formula & symmetry & functional & remark & result \\
\hline
Tl2Fe(SO4)2·6H2O & P21/c & r2SCAN+U & - & opposite-spin valence band edge below the VBM 1.41 eV; opposite-spin conduction band edge above the CBM 0.02 eV \\
triclinic Y₃Fe₂Sn₄ & P1̄, triclinic & DFT-r2SCAN & - & stiffness matrix element C44 30.8 GPa; stiffness matrix element C55 43.1 GPa; stiffness matrix element C66 65.7 GPa; stiffness matrix element C14 11.0 GPa; stiffness matrix element C15 0.0 GPa; stiffness matrix element C16 -6.2 GPa \\
monoclinic Ca₄Ga₂Ge₅ & P2/m, monoclinic & DFT-r2SCAN & - & 3d-projected local density of states at the Fermi level per eV per calcium atom 0.19; 4s-projected local density of states at the Fermi level per eV per gallium atom 0.010; 4p-projected local density of states at the Fermi level per eV per gallium atom 0.18; 4s-projected local density of states at the Fermi level per eV per germanium atom 0.030; 4p-projected local density of states at the Fermi level per eV per germanium atom 0.23 \\
tetragonal Sr₂PtZn₄Ge₃ & P4̄m2, tetragonal & DFT-r2SCAN & - & shortest Zn–Ge distance 2.51 Å; shortest Pt–Zn distance 2.55 Å; shortest Sr–Zn distance 3.31 Å \\
rhombohedral Na₄Pm₃TbS₈ & R3̄m, rhombohedral & DFT-r2SCAN & - & hole effective mass in the ab plane 1.6 mₑ; hole effective mass along c 1.1 mₑ \\
orthorhombic Y₂NiIrAl₄ & Amm2, orthorhombic & DFT-r2SCAN & - & shear modulus G 56.8 GPa; tensile modulus 143 GPa; Poisson ratio 0.26; crystallographic density D_x 6.06 g/cc; K 98.8 GPa; A^U 0.60 \\
monoclinic Ag₂HgCl₆ & P2₁/c, monoclinic & r2SCAN+rVV10 & - & cell volume per atom 24.4 Å³ per atom \\
tetragonal Zr₆AuBi & I4/mmm, tetragonal & DFT-r2SCAN & - & cell volume per atom 22.5 Å³ per atom \\
tetragonal Mn₂Fe₃Zn & P4/mmm, tetragonal & DFT-r2SCAN & - & avg. Bader vol. (Mn) 12.3 Å^3; avg. Bader vol. (Fe) 13.1 Å^3; avg. Bader vol. (Zn) 13.1 Å^3 \\
tetragonal Cs₂PuBr₂Cl₄ & I4/mmm, tetragonal & r2SCAN+rVV10 & - & CBM effective mass 33.00 mₑ \\
monoclinic Zr₂AuGa₃ & Cm, monoclinic & DFT-r2SCAN & metallic, and in good metals electrons carry most of the heat & bulk-to-shear modulus ratio 2.25; longitudinal speed of sound 4.76 km s⁻¹; transverse acoustic velocity 2.51 km s⁻¹; Debye-averaged speed of sound 2.81 km s⁻¹; Debye characteristic temperature 320 K; minimum lattice contribution to the thermal conductivity 0.80 W m-1 K-1 \\
rhombohedral Mn₄GeS₈ & R3̄m, rhombohedral & DFT-r2SCAN & - & bulk modulus B_0 47 GPa \\
monoclinic CoPdSb₄ & P2/m, monoclinic & DFT-r2SCAN & - & 3d-projected local density of states at the Fermi level per eV per cobalt atom 0.25; 4d-projected local density of states at the Fermi level per eV per palladium atom 0.077; 5s-projected local density of states at the Fermi level per eV per antimony atom 0.021; 5p-projected local density of states at the Fermi level per eV per antimony atom 0.26 \\
FrYCdS3 & Cmcm & r2SCAN+rVV10 & - & electron effective mass along the a axis 0.32 mₑ; electron m* (∥ c) 0.48 mₑ; electron effective mass along b 0.55 mₑ \\
Mg3Zn5Ga6 & Pmmn & DFT-r2SCAN & - & worst-axis resistivity scaling figure of merit ρ_0 × λ 18.6 ×10⁻¹⁶ Ω m² \\
orthorhombic TaVMo₁₄ & Cmmm, orthorhombic & DFT-r2SCAN & - & 5d-projected local density of states at the Fermi level per eV per tantalum atom 0.27; 3d-projected local density of states at the Fermi level per eV per vanadium atom 0.55; 4d-projected local density of states at the Fermi level per eV per molybdenum atom 0.42 \\
V6MoFe5 & Immm & DFT-r2SCAN & - & bulk modulus B_0 120 GPa \\
trigonal V₂CSe₂ & P3̄m1, trigonal & DFT-HSE06 & - & magnitude of the largest V magnetic moment within atomic spheres 0.52 Bohr magnetons \\
orthorhombic ScNi₄Ga & Cmmm, orthorhombic & DFT-r2SCAN & - & CIE 1976 lightness 82; a* coordinate in CIELAB color space 1; colour coordinate b* 6; C* (CIELAB color) 6 \\
orthorhombic MgNi₂P & Cmcm, orthorhombic & DFT-r2SCAN & - & free-carrier plasma frequency 4.44 eV; v_F,rms 4.37 ×10⁵ m/s; ρ_0 × λ 12.3 ×10⁻¹⁶ Ω m²; minimum plasma energy ħω_p 4.10 eV; maximum Drude plasma frequency 4.89 eV; ρ × λ (best axis) 10.2 ×10⁻¹⁶ Ω m² \\
hexagonal EuReH₉ & P6₃/mmc, hexagonal & r2SCAN shifted to the HSE06 gap & - & real part of the refractive index at 589 nm with the electric field perpendicular to c 2.14; index of refraction along c at a wavelength of 589 nm 2.30 \\
orthorhombic AgAu₅In₂ & Pbam, orthorhombic & DFT-r2SCAN & - & cell volume per atom 18.4 Å³ per atom \\
monoclinic C₂H₈AgClN₂O₄ & P2₁/c, monoclinic & r2SCAN+rVV10 & - & shear modulus G 9.6 GPa; tensile modulus 25.3 GPa; Poisson ratio 0.31; crystallographic density D_x 2.73 g/cc; K 22.1 GPa; A^U 0.39 \\
orthorhombic BaMg₄Pd & Pmma, orthorhombic & DFT-r2SCAN & - & CIE 1976 lightness 84; a* coordinate in CIELAB color space -1; colour coordinate b* 1; C* (CIELAB color) 1 \\